Calculated properties

Q: What does r2SCAN+rVV10 give for the etch step PF3(g) → F (on 1 Hf) + PF2 (on 1 O) (PF3 breaking its P-F bond) on clean amorphous HfO2 surface (cell area 1.19 nm²) (remark: one patch of a glass that a learned potential made)?
A: The r(F-P) at the TS, bond broken is 1.95 Å and the lower bound on the barrier's imaginary frequency along the reaction coordinate at the transition state is 110 cm-1.

Task: estimate the r2SCAN+rVV10 result for the etch step PF3(g) → F (on 1 Ti) + PF2 (on 1 O and 1 Ti) (PF3 breaking its P-F bond) on (110)-oriented rutile TiO2 with a bare surface (cell area 1.15 nm²) (remark: sensitive to the slab's thickness).
Answer: r(F-P) at the TS, bond broken 2.05 Å and lower bound on the barrier's imaginary frequency along the reaction coordinate at the transition state 207 cm-1

Q: What does r2SCAN+rVV10 give for the etch step PF3(g) → F (on 2 Mg) + PF2 (on 2 Mg and 1 O) (PF3 breaking its P-F bond) on MgO(100) (clean surface) (in-plane cell area of 1.41 nm²) (remark: the saddle covers only a later part of the step; the saddle may be that of another motion)?
A: The scissile F–P bond length in the transition structure is 3.39 Å.